DFT results

Pt2Pd2Ni5 (100) (C2/m, monoclinic), 20.8 Å thick film
functional: HSE06 hybrid DFT
workfunction: 4.38 eV